DFT results

compound  case  method  remark  ²³Na isotropic hyperfine coupling constant [MHz]  anisotropic ²³Na hyperfine constant b (A∥ = a + 2b) [MHz]
cubic diamond (carbon)  point defect Na_{C}, charge 0, spin 3/2, about Td symmetry, nucleus: Na with 12 C at 1.90 to 2.57 Å, part of the defect, 1.9 Å from the atom with the most spin  DD-PBE0 on HSE06 geometries  the isotropic part lacks core polarization  -34.5  0.00